DFT results

a (11-20)-oriented CsBr3 surface [No. 166] (film thickness 6.4 Å) was studied in hybrid DFT (HSE06), where its average distance from each atom to its closest neighbor equals 2.830 Å, its slab thickness d between the centres of the outermost atoms equals 3.835 Å and its closest atom–atom distance equals 2.548 Å.

Within hybrid DFT (HSE06), a neutral Mo vacancy defect (next to 10 Mo and 4 Ta) in Ta2Mo5 [No. 166] (Ta-rich environment, 28 atoms per supercell) (remark: doubtful: it includes the strain energy of another functional's geometry) is found to have a defect formation enthalpy ΔH_f of 4.0 eV.

Within DFT (r2SCAN), a neutral Ru vacancy (next to 8 Al, 1 Co and 5 Ru) in NbRu3Co2Al4 [P4mm] (40-atom cell) is found to have a mean outward relaxation of the nearest neighbours around the defect of -0.003 Å and a largest host-atom relaxation distance of 0.021 Å.

The (100) surface of MgHgS2 [Pna21] (14.2 Å film) was studied in hybrid DFT (HSE06), where its theoretical minimum vertical band gap equals 2.541 eV.